DFT results

| crystal | space group | functional | mean energy for a set of vacant lattice sites [eV] |
|---|---|---|---|
| cubic InCdPdLi | #216 | r²SCAN | 0.37 |
| orthorhombic Zn3Cu2Sr | #63 | r²SCAN | 1.14 |
| orthorhombic CoPu3 | #63 | r²SCAN | 0.90 |
| orthorhombic Al2Mg10Ba | #69 | r²SCAN | 0.97 |
| tetragonal Pt4Fe | #87 | r²SCAN | 1.03 |
| CsCl-type AuTm | - | r²SCAN | 1.19 |
| tetragonal Al4Cu8Er | #139 | r²SCAN | 1.51 |
| Co3Ni | P63/mmc | r²SCAN | 2.01 |
| orthorhombic Ir2Tm3Si3 | #63 | r²SCAN | 2.01 |
| tetragonal Cu2PrGe2 | #139 | r²SCAN | 1.53 |
| monoclinic In3HgSr2 | #8 | r²SCAN | 1.05 |
| tetragonal Al2Fe5Si | #139 | r²SCAN | 0.83 |
| rhombohedral Rh3Ca2Si | #166 | r²SCAN | 1.47 |
| L10 TiGa | P4/mmm | r²SCAN+rVV10 | 1.59 |
| tetragonal YSi3 | #139 | r²SCAN | 0.46 |
| orthorhombic Ru2BaGe2 | #70 | r²SCAN | 2.61 |